DFT results

crystal	symmetry	system	theory	result	experimental value
monoclinic In2Rh4CaBa	P2/m, #10	+3.6% equibiaxial strain in (001)	SG4	density of states within about 0.2 eV of the Fermi energy 0.782 states/eV per atom	-
tetragonal LiF5	I41/amd, #141	-	optB88-vdW	E_f -1.08 eV/atom	-
orthorhombic GeSn3TeSe3	Amm2, #38	-	hybrid DFT (HSE06)	calculated band gap Eg 0.00 eV	-
tetragonal ZnMn	P4/mmm, #123	parallel spins	mBEEF	density of states within about 0.4 eV of the Fermi energy 0.518 states/eV per atom; spin polarisation in the vicinity of the Fermi level -39.89 %; maximum spin magnetic moment on a single atom 3.854 Bohr magnetons	Mn0.50Zn0.50 (alloy, β1, CsCl type, Pm-3m): ordered moment = 3.4 μB (for Mn, canted, total Mn moment, neutron diffraction)